Simulation summary

compound  symmetry  system  functional  remark  result
a-InGaZnO₄ surface at a coverage of 6.9 OH/nm²  -  band of the bend of OH bonded to Ga and In (mixed with the bend of OH bonded to two Zn; the 3rd highest in wavenumber of 4 such; one mode per cell) at the reacting site after the step O-H* + WF6 → O-WF5* + HF, A_cell = 1.2 nm²  r²SCAN+rVV10  such values missed their lab check in r2SCAN+rVV10; one small patch, and a learned potential made the glass; the product may have lower forms  harmonic normal-mode frequency 842 cm⁻¹; ω_harm (D in place of H) 602 cm⁻¹
OH-terminated α-cristobalite SiO₂(101) with 4.9 single Si-OH groups per nm²  -  band of the symmetric C-H stretch of CH3 bonded to O (3 modes per cell) at the reacting site after the step Hf-O-H* + Ti(OMe)4 → Hf-O-Ti(OMe)3* + MeOH (earlier: HfCl4 binds at O-H and loses Cl as HCl, then H2O replaces the grafted group's Cl with OH, releasing HCl (three times)), A_cell = 1.6 nm²  r²SCAN+rVV10  such values missed their lab check in r2SCAN+rVV10; the product may have lower forms  intensity-weighted harmonic frequency ΣI_iω_i/ΣI_i 2992 cm⁻¹; band position with Morse anharmonic correction 2860 cm⁻¹; ω_harm (D in place of H) 2141 cm⁻¹
cubic BAs  F4̄3m  V_B–C_As, charge 0, C3v symmetry, local vibrational mode: the 3rd highest of 5, mostly of atoms other than the defect's C, 2-fold degenerate, in a phonon gap  RPBE at r²SCAN's lattice  its lab check passed, but had no case like this; another spin is lower in r2SCAN  ω_harm (64-site cell, 1 k-point) 535 cm⁻¹
pristine Ru(0001) slab  -  band of the in-plane vibration of H bonded to three Ru (mixed with the up-and-down vibration of H bonded to three Ru; the highest in wavenumber of 3 such; one mode per cell) at the reacting site after the step SiH2Cl* → SiH2* + Cl* (earlier: SiH2Cl2 dissociates at its bond to Cl), A_cell = 1.0 nm²  r²SCAN+rVV10  such values missed their lab check in r2SCAN+rVV10; two H had left the Si atom beforehand, which the equation doesn't show; the product may have lower forms  harmonic normal-mode frequency 939 cm⁻¹; ω_harm (D in place of H) 665 cm⁻¹
Ge  -  Hᵢ–S_Ge, at the measured lattice, charge +1, C3v symmetry, local vibrational mode: the highest of 3, mainly a stretch of Ge-H  RPBE  the cell may be too small  ω_harm (64-site cell, 1 k-point) 2060 cm⁻¹
GaN  -  point defect Na_Ga, charge -1, Cs but nearly C3v symmetry, local vibrational mode: the 7th highest of 8, mostly of atoms other than the defect's Na, in a phonon gap  r2SCAN meta-GGA  its lab check passed, but had no case like this; a nearby empty level may soften the modes too much  mode frequency (harmonic) 499 cm⁻¹
β-phase Si₃N₄ (0001) surface with areal densities of 6.0 NH₂/nm² and 6.0 NH/nm²  -  band of the antisymmetric N-H stretch of weakly hydrogen-bonded NH2 bonded to Si (3 modes per cell) at the reacting site before the step N-H* + Ru(EtCp)(dmpd) → N-Ru(EtCp)* + Hdmpd (dmpd = 2,4-dimethylpentadienyl), A_cell = 1.5 nm²  r²SCAN+rVV10  such values missed their lab check in r2SCAN+rVV10  intensity-weighted harmonic frequency ΣI_iω_i/ΣI_i 3600 cm⁻¹; ω_harm (D in place of H) 2654 cm⁻¹
bare monoclinic HfO2(-111)  -  band of the antisymmetric N-C stretch of CH3 bonded to N (mixed with the rock of CH3 bonded to N; the higher in wavenumber of 2 such; one mode per cell) at the reacting site after the step SiMe2(NMe2)2 → SiMe2(NMe2)* + NMe2*, 1.3 nm² cell  rev-vdW-DF2  such values missed their lab check in r2SCAN+rVV10; the product may have lower forms  harmonic normal-mode frequency 1131 cm⁻¹
theta-Al₂O₃  -  Si_Al–Si_Al, charge -2, Cs symmetry, local vibrational mode: the only one, mainly a stretch of O-Si  PBEsol at r²SCAN's lattice  its lab check passed, but had no case like this; may lie within the host's longitudinal optical band  mode frequency (harmonic) 976 cm⁻¹
pristine Ir(111) slab  -  band of the rock of CH3 bonded to N (mixed with the antisymmetric N-C stretch of CH3 bonded to N; the 3rd highest in wavenumber of 4 such; 5 modes per cell) at the reacting site after the step Hf(NMe2)4 → Hf(NMe2)3* + NMe2*, A_cell = 1.0 nm²  r²SCAN+rVV10  such values missed their lab check in r2SCAN+rVV10; the product may have lower forms  intensity-weighted harmonic frequency ΣI_iω_i/ΣI_i 1141 cm⁻¹; ω_harm (D in place of H) 944 cm⁻¹
one-third dissociated H₂S monolayer on zinc-blende ZnS(110) (one molecule per surface Zn, fragments SH and H)  -  band of the less bonded S-H stretch of hydrogen-bonded SH2 bonded to Zn (one mode per cell), A_cell = 1.2 nm²  r²SCAN+rVV10  -  harmonic normal-mode frequency 2428 cm⁻¹; ω_harm (D in place of H) 1743 cm⁻¹
saturated AlN(101̄0) with one Al–NH₂ bond per topmost Al and one N–H bond per topmost N  -  band of the bend of NH bonded to three Al (the 4th highest in wavenumber of 4 such; 2 modes per cell) at the reacting site before the step N-H* + N-Hf(NH2)3* → (N)2Hf(NH2)2* + NH3 (earlier: HfCl4 binds at N-H and loses Cl as HCl, then NH3 replaces the grafted group's Cl with NH2, releasing HCl (three times)), A_cell = 0.9 nm²  GGA-PBEsol  another conformer than in r2SCAN+rVV10  intensity-weighted harmonic frequency ΣI_iω_i/ΣI_i 866 cm⁻¹
pristine Rh(111) slab  -  band of the symmetric Rh-Al stretch of Al bonded to two C and three Rh (mixed with the motion of the slab's own bonds; one mode per cell) at the reacting site before the step Cl* + AlMe2* → AlMe2Cl (earlier: AlMe2Cl monomer dissociates at its bond to Cl), A_cell = 1.0 nm²  r²SCAN+rVV10  such values missed their lab check in r2SCAN+rVV10  harmonic normal-mode frequency 304 cm⁻¹; ω_harm (D in place of H) 290 cm⁻¹
2H-WSe₂  -  V_W–P_Se, 2H polytype, at the measured lattice, charge -2, C1 but nearly Cs symmetry, local vibrational mode: the 2nd highest of 2  RPBE  the ground state's spin is unsure; may depend on the cell's size and k-points; may lie within the host's longitudinal optical band  mode frequency (harmonic) 313 cm⁻¹
monoclinic ZrO₂  P2₁/c  Si_Zr–Hf_Zr, charge -1, C1 symmetry, local vibrational mode: the 2nd highest of 2, mainly a stretch of O-Si  RPBE at r²SCAN's lattice  its lab check passed, but had no case like this; may lie within the host's longitudinal optical band  mode frequency (harmonic) 802 cm⁻¹
3C-SiC  F-43m  interstitial C, 3C polytype, charge 0, D2d symmetry, local vibrational mode: the 2nd highest of 2, 2-fold degenerate  RPBE at r²SCAN's lattice  the ground state's spin is unsure  mode frequency (harmonic) 1015 cm⁻¹
otherwise H-covered Si(110)  -  band of the Si-H stretch of SiH bonded to three Si (2 modes per cell) beside the reacting site before the step SiH3CH3(g) → SiH3* + CH3* (at two bonded surface atoms (bare Si and bare Si)), 1.3 nm² cell  rev-vdW-DF2  -  intensity-weighted harmonic frequency ΣI_iω_i/ΣI_i 2080 cm⁻¹